1. triclinic CuHgF5 (P-1, triclinic): BLYP largest on-site spin moment 0.820 μB
2. chalcopyrite CuAlSe2 (I-42d, tetragonal), Ti dopant on a Cu site, 1-in-10 replacement: DFT-HSE06 largest on-site spin moment 1.604 μB
3. YBr3, neutral missing Br atom in a sheet, calculated in a cell of 32 atoms: r²SCAN+rVV10 (remark: doubtful: the cell's symmetry or starting geometry may have kept it from a lower structure) largest on-site spin moment 0.138 μB
4. RbNiInCl6 (P312): PBEsol+SOC largest on-site spin moment 1.452 μB, largest single-atom μ_orb (magnitude) 0.144 μB